{"formula": "bixbyite In2O3", "sg": "Ia-3", "case": "Ga on In's site next to a vacancy of In, in its lowest form at each charge", "xc": "HSE06", "remark": "the supercell may bias an open shell's anisotropy; not checked against measurements", "lowest principal elastic dipole moment at charge 0 (positive sign: defect expands the lattice) [eV]": -9.6, "median of the three elastic dipole tensor eigenvalues for the defect with charge 0 (positive when the crystal tends to expand) [eV]": -5.5, "largest principal value of the elastic dipole tensor in charge state 0 (positive for lattice expansion) [eV]": -2.3}
{"formula": "alpha-quartz silicon dioxide", "case": "Li-C pair (Liᵢ–C_Si), most favourable atomic arrangement for each defect charge", "xc": "DD-r2SCAN", "remark": "not checked against measurements", "lowest eigenvalue of the elastic dipole tensor in charge state +1, with the Fermi level at the VBM (positive for lattice expansion) [eV]": -10.3, "intermediate principal value of the force dipole tensor (elastic dipole, positive for dilation of the crystal) in the +1 charge state, EF at the valence band top [eV]": -6.2, "maximum principal elastic dipole, charge +1, EF − E_VBM = 0 (positive for expansion) [eV]": -3.1}
{"formula": "gallium(III) arsenide (GaAs)", "case": "Ni atom occupying a Ga lattice site (Ni_Ga), most favourable atomic arrangement for each defect charge", "xc": "HSE06", "lowest eigenvalue of the elastic dipole tensor in charge state -1, with the Fermi level at the VBM (positive for lattice expansion) [eV]": -3.2, "intermediate principal value of the force dipole tensor (elastic dipole, positive for dilation of the crystal) in the -1 charge state, EF at the valence band top [eV]": -3.2, "maximum principal elastic dipole, charge -1, EF − E_VBM = 0 (positive for expansion) [eV]": 1.0}
{"formula": "cubic yttria", "case": "vacancy-Cl pair (V_O–Cl_O), at the energy minimum of the migration path", "xc": "HSE06", "remark": "a rival form or path lies close; not checked against measurements", "lowest eigenvalue of the elastic dipole tensor in charge state +1, with the Fermi level at the VBM (positive for lattice expansion) [eV]": 6.6, "intermediate principal value of the force dipole tensor (elastic dipole, positive for dilation of the crystal) in the +1 charge state, EF at the valence band top [eV]": 12.2, "maximum principal elastic dipole, charge +1, EF − E_VBM = 0 (positive for expansion) [eV]": 20.9}
{"formula": "CuAu-I ordered In₀.₅Ga₀.₅As", "case": "vanadium atom occupying a Ga lattice site, ordered alloy, ground-state structure in each charge state", "xc": "DD-r2SCAN", "remark": "not checked against measurements", "lowest principal elastic dipole moment at charge 0 (positive sign: defect expands the lattice) [eV]": -0.2, "median of the three elastic dipole tensor eigenvalues for the defect with charge 0 (positive when the crystal tends to expand) [eV]": 1.0, "largest principal value of the elastic dipole tensor in charge state 0 (positive for lattice expansion) [eV]": 1.0}
{"formula": "monoclinic hafnia", "case": "Si-Sc pair (Si_Hf–Sc_Hf), most favourable atomic arrangement for each defect charge", "xc": "r2SCAN", "remark": "the supercell may bias an open shell's anisotropy; not checked against measurements", "lowest eigenvalue of the elastic dipole tensor in charge state -2, with the Fermi level at the VBM (positive for lattice expansion) [eV]": -1.2, "intermediate principal value of the force dipole tensor (elastic dipole, positive for dilation of the crystal) in the -2 charge state, EF at the valence band top [eV]": 5.3, "maximum principal elastic dipole, charge -2, EF − E_VBM = 0 (positive for expansion) [eV]": 12.8}
{"formula": "monoclinic zirconium dioxide", "sg": "P2₁/c, monoclinic", "case": "Cl-Ca pair (Cl_O–Ca_Zr), most favourable atomic arrangement for each defect charge", "xc": "DD-r2SCAN", "remark": "not checked against measurements", "lowest eigenvalue of the elastic dipole tensor in charge state -1, with the Fermi level at the VBM (positive for lattice expansion) [eV]": 3.7, "intermediate principal value of the force dipole tensor (elastic dipole, positive for dilation of the crystal) in the -1 charge state, EF at the valence band top [eV]": 15.6, "maximum principal elastic dipole, charge -1, EF − E_VBM = 0 (positive for expansion) [eV]": 31.8}
{"formula": "diamond (carbon)", "case": "O-B pair (O_C–B_C), most favourable atomic arrangement for each defect charge", "xc": "DD-r2SCAN", "lowest principal elastic dipole moment at charge 0 (positive sign: defect expands the lattice) [eV]": 2.8, "median of the three elastic dipole tensor eigenvalues for the defect with charge 0 (positive when the crystal tends to expand) [eV]": 3.6, "largest principal value of the elastic dipole tensor in charge state 0 (positive for lattice expansion) [eV]": 27.2}
{"formula": "beta-Si3N4", "sg": "P63/m", "case": "Mg on Si's site next to P on Si's site, in its lowest form at each charge", "xc": "r2SCAN", "remark": "the supercell may bias an open shell's anisotropy; not checked against measurements", "lowest principal elastic dipole moment at charge 0 (positive sign: defect expands the lattice) [eV]": 7.6, "median of the three elastic dipole tensor eigenvalues for the defect with charge 0 (positive when the crystal tends to expand) [eV]": 10.4, "largest principal value of the elastic dipole tensor in charge state 0 (positive for lattice expansion) [eV]": 12.5}
{"formula": "germanium (Ge)", "case": "O interstitial (Oᵢ), at the energy minimum of the migration path", "xc": "PBEsol", "remark": "the same calculation in r2SCAN missed its lab check", "lowest principal elastic dipole moment at charge 0 (positive sign: defect expands the lattice) [eV]": 2.3, "median of the three elastic dipole tensor eigenvalues for the defect with charge 0 (positive when the crystal tends to expand) [eV]": 2.5, "largest principal value of the elastic dipole tensor in charge state 0 (positive for lattice expansion) [eV]": 12.0}
{"formula": "Si2N2O", "sg": "Cmc21", "case": "Al on Si's site next to a vacancy of N, in its lowest form at each charge", "xc": "HSE06", "remark": "the pair may not be bound; not checked against measurements", "lowest eigenvalue of the elastic dipole tensor in charge state -2, with the Fermi level at the VBM (positive for lattice expansion) [eV]": -1.7, "intermediate principal value of the force dipole tensor (elastic dipole, positive for dilation of the crystal) in the -2 charge state, EF at the valence band top [eV]": 10.8, "maximum principal elastic dipole, charge -2, EF − E_VBM = 0 (positive for expansion) [eV]": 19.1}
{"formula": "zinc telluride (ZnTe)", "case": "Al-Al pair (Al_Zn–Al_Zn), most favourable atomic arrangement for each defect charge", "xc": "HSE06", "remark": "not checked against measurements", "lowest principal elastic dipole moment at charge 0 (positive sign: defect expands the lattice) [eV]": -0.7, "median of the three elastic dipole tensor eigenvalues for the defect with charge 0 (positive when the crystal tends to expand) [eV]": 2.0, "largest principal value of the elastic dipole tensor in charge state 0 (positive for lattice expansion) [eV]": 4.2}
{"formula": "aluminum nitride (AlN)", "case": "Zr-Be pair (Zr_Al–Be_Al), most favourable atomic arrangement for each defect charge", "xc": "HSE06", "remark": "not checked against measurements", "lowest eigenvalue of the elastic dipole tensor in charge state -1, with the Fermi level at the VBM (positive for lattice expansion) [eV]": -4.4, "intermediate principal value of the force dipole tensor (elastic dipole, positive for dilation of the crystal) in the -1 charge state, EF at the valence band top [eV]": 11.7, "maximum principal elastic dipole, charge -1, EF − E_VBM = 0 (positive for expansion) [eV]": 15.9}
{"formula": "zircon-type ZrSiO₄", "case": "F-Al pair (F_O–Al_Si), most favourable atomic arrangement for each defect charge", "xc": "HSEsol", "remark": "the supercell may bias an open shell's anisotropy; not checked against measurements", "lowest eigenvalue of the elastic dipole tensor in charge state +1, with the Fermi level at the VBM (positive for lattice expansion) [eV]": 4.7, "intermediate principal value of the force dipole tensor (elastic dipole, positive for dilation of the crystal) in the +1 charge state, EF at the valence band top [eV]": 6.0, "maximum principal elastic dipole, charge +1, EF − E_VBM = 0 (positive for expansion) [eV]": 12.7}
{"formula": "beta-Ga2O3", "sg": "C2/m", "case": "Hf on Ga's site next to interstitial O, in its lowest form at each charge", "xc": "r2SCAN", "remark": "not checked against measurements", "lowest eigenvalue of the elastic dipole tensor in charge state +1, with the Fermi level at the VBM (positive for lattice expansion) [eV]": 13.3, "intermediate principal value of the force dipole tensor (elastic dipole, positive for dilation of the crystal) in the +1 charge state, EF at the valence band top [eV]": 17.3, "maximum principal elastic dipole, charge +1, EF − E_VBM = 0 (positive for expansion) [eV]": 19.7}
{"formula": "HfSiO4", "sg": "I41/amd", "case": "Al on Si's site next to B on Si's site, in its lowest form at each charge", "xc": "DD-r2SCAN", "remark": "not checked against measurements", "lowest principal elastic dipole moment at charge 0 (positive sign: defect expands the lattice) [eV]": -2.6, "median of the three elastic dipole tensor eigenvalues for the defect with charge 0 (positive when the crystal tends to expand) [eV]": 9.0, "largest principal value of the elastic dipole tensor in charge state 0 (positive for lattice expansion) [eV]": 10.3}